{"formula": "Sb(0001)/LaInO3(001) (orthorhombic perovskite structure) interface", "xc": "r2SCAN+rVV10", "remark": "this method failed a lab check: a work of adhesion's change between two substrates", "work of separation [J/m²]": 0.50, "work of adhesion (at most twice the metal's surface energy) [J/m²]": 0.50, "contact angle [degrees]": 49}
{"formula": "Pm-3m ScPt(110) on P63/mcm Ti5Si3(10-10)", "xc": "r2SCAN+rVV10", "work of separation [J/m²]": 3.35, "shortest distance across [Å]": 2.38, "contact potential [eV]": 0.09}